DFT results

Task: estimate the DFT-r2SCAN result for FrLi2P in Pmmn.
Answer: electron effective mass m* 0.22 mₑ

Task: estimate the mBJ result for CuGaTeS in Cc.
Answer: electron effective mass m* 0.18 mₑ

Q: What does DFT-r2SCAN give for Mg₄SnTe₄Se in Cm?
A: The electron effective mass m* is 0.84 mₑ.

Task: estimate the r2SCAN+D3(BJ) result for LaHI2 in Cmcm.
Answer: electron effective mass m* 1.30 mₑ

Task: estimate the rVV10 result for a nanosheet of AlAsSiS in P3m1 (3-layer-thick film).
Answer: electron effective mass m* 0.79 mₑ

Q: What does r2SCAN+D3(BJ) give for BaSeP₂O₈ in C2/m (remark: doubtful)?
A: The electron effective mass m* is 1.02 mₑ.

Q: What does SCAN give for BiSbSTeSe in Cm?
A: The electron effective mass m* is 0.40 mₑ.

Task: estimate the DFT-PBEsol result for Mg₆Zn₃HgS₂Te₈ in Cm.
Answer: electron effective mass m* 0.16 mₑ

Task: estimate the DFT-PBEsol result for magnesium silver chloride (MgAgCl₃) in P2₁/m.
Answer: electron effective mass m* 0.37 mₑ

Task: estimate the DFT-r2SCAN result for Al₂Si₂P₃Br₃ in P31m (remark: doubtful).
Answer: electron effective mass m* 1.14 mₑ

Q: What does DFT-r2SCAN give for ScInCrWO₈ in P3m1 (remark: doubtful)?
A: The electron effective mass m* is 2.40 mₑ.

Q: What does DFT-PBEsol give for Zn4STeSe2 in Pm?
A: The electron effective mass m* is 0.11 mₑ.

Q: What does DFT-r2SCAN give for La₂Se₃S in Imm2 (remark: doubtful)?
A: The electron effective mass m* is 0.70 mₑ.

Q: What does r2SCAN+D3(BJ) give for Bi₂Ti₂O₇ (bismuth pyrotitanate) in C2/m (remark: doubtful: it relaxed to a cell whose proportions differ from the given one's by over 8%)?
A: The electron effective mass m* is 0.93 mₑ.

Task: estimate the DFT (LDA) result for a nanosheet of TiP₂O₆F₂ in P-3m1 (2-layer-thick film).
Answer: electron effective mass m* 0.87 mₑ

Task: estimate the rev-vdW-DF2 result for a nanosheet of zirconium tin sulfide (ZrSnS₄) in C2/c (1 ML).
Answer: electron effective mass m* 0.56 mₑ

Q: What does WC give for strontium calcium tin oxide (Sr₃CaSn₂O₈) in Amm2?
A: The electron effective mass m* is 0.35 mₑ.

Q: What does mTASK give for AlGaSbAs in Cmmm?
A: The electron effective mass m* is 0.11 mₑ.

Task: estimate the BEEF-vdW result for strontium nickel hydride (SrNiH₆) in R-3m.
Answer: electron effective mass m* 0.45 mₑ

Task: estimate the r2SCAN+SOC result for FrAgSnCl₅F in P1.
Answer: electron effective mass m* 0.90 mₑ

Q: What does DFT-PBEsol give for Hg2SO4 in P2/c?
A: The electron effective mass m* is 0.36 mₑ.

Task: estimate the r2SCAN+D3(BJ)-ATM+SOC result for a nanosheet of tin zinc sulfide (SnZnS₂) in Cm (3-layer-thick film).
Answer: electron effective mass m* 0.34 mₑ

Task: estimate the DFT-PBEsol result for CdZn₃SeTe₃ in Cm.
Answer: electron effective mass m* 0.08 mₑ

Q: What does HLE17 give for strontium silver oxide (SrAgO₂) in C2/m (remark: doubtful)?
A: The electron effective mass m* is 0.65 mₑ.